When interstitial H in HgCd3Te4 in I-42m is calculated with HSE06, the (+1/0) defect level above the top of the valence band is 1.15 eV and the (+1/0) defect level below the bottom of the conduction band is 0.00 eV.
We ran HSE06 on a nearest-neighbor Al<sub>Ga</sub>–Be<sub>i</sub> pair in alpha-GaN and found that its binding energy for (Al<sub>Ga</sub>–Be<sub>i</sub>)[+2] formed from Al<sub>Ga</sub>[0] + Be<sub>i</sub>[+2] (energy released on pairing) is 0.01 eV.
We ran HSE06 on the (100) facet of Ga<sub>2</sub>AlVO<sub>6</sub> in C2/c, no. 15 (terminated by Ga over O, from the bulk band edges) and found that its ionisation energy is 7.22 eV.
When the (103) surface of CaAu4Al8Si in P4mm (ending in Al over Al and Si) is calculated with r2SCAN, the E<sub>vac</sub> − E<sub>F</sub> is 4.24 eV.
We ran r2SCAN on the (110) surface of Y4RhAl in F-43m (ending in Y6Rh2Al2 over Al and, on the other side, ending in Al over 4 Y) and found that its avg. surface energy γ<sub>s</sub> is 1.25 J/m^2 and its directionally averaged mean tensile surface stress f is 0.9 N/m.
When a nearest-neighbor Si<sub>Al</sub>–Zr<sub>Al</sub> pair in wurtzite AlN is calculated with HSE06 (remark: the host may rearrange around Si_Al–Zr_Al(-2)), the net spin moment at charge -2 is 0 μB.
When the (001) surface of Ca3TeO6 in P21/c (ending in O over Ca, from the bulk band edges) is calculated with HSE06, the ionisation energy is 6.18 eV.
When the (11-20) facet of Cu<sub>3</sub>VTe<sub>3</sub>Se in R3m, no. 160 (terminated by a half-occupied layer of Cu<sub>2</sub>Te<sub>2</sub> over CuVTeSe, from the bulk band edges) is calculated with HSE06, the ionisation energy is 4.65 eV.
We ran r2SCAN on a nearest-neighbor Al<sub>Si</sub>–Se<sub>Si</sub> pair in Si-I and found that its binding energy for (Al<sub>Si</sub>–Se<sub>Si</sub>)[+1] formed from Al<sub>Si</sub>[-1] + Se<sub>Si</sub>[+2] (energy released on pairing) is 1.47 eV and its binding energy for (Al<sub>Si</sub>–Se<sub>Si</sub>)[0] formed from Al<sub>Si</sub>[-1] + Se<sub>Si</sub>[+1] (energy released on pairing) is 1.09 eV.
When Ca on Y's site next to Si on Y's site in cubic Y2O3 in Ia-3 is calculated with r2SCAN, the metastable (0/-1) defect level above the top of the valence band is 4.36 eV and the metastable (-1/-2) defect level above the top of the valence band is 4.15 eV.
We ran r2SCAN on a single Al ↔ Mn site swap in L10 MnAl (charge: 0) and found that its close anti-site pair energy is 1.11 eV.
When Li on Ca's site in Ba2Ca(BO3)2 in C2/m (in the growth that favours it most) is calculated with r²SCAN with HSE06 band edges (remark: further charges may be stable), the midgap formation energy is -0.28 eV.
We ran r2SCAN on the (110) facet of Mg<sub>2</sub>Au<sub>3</sub>Al in Cmmm, no. 65 (terminated by Au over Mg, Au and Al) and found that its E<sub>vac</sub> − E<sub>F</sub> is 4.38 eV.
When the (210) facet of MgCd<sub>3</sub>Se<sub>4</sub> in P-43m, no. 215 (terminated by Cd (out of MgCd) over a half-occupied layer of Se, a half-occupied layer of Cd and 2 Se, from the bulk band edges) is calculated with HSE06, the ionisation energy is 6.16 eV.
When a randomly mixed alloy of Cd<sub>0.5</sub>Zn<sub>0.5</sub>GeAs<sub>2</sub> in I-42d, no. 122 is calculated with r²SCAN+rVV10, the mixing enthalpy is 7.9 meV atom⁻¹, the regular-solution coefficient of the mixing energy is 0.126 eV per shared site, the ρ is 5.48 g cm⁻³ and the relative excess volume V^E/V<sub>Vegard</sub> is 0.0 %.
We ran r²SCAN+rVV10 on the (0001) facet of HgGa<sub>2</sub>Se<sub>2</sub> in R-3m, no. 166 (terminated by Se over Ga, from the bulk band edges) and found that its ionisation energy is 5.38 eV.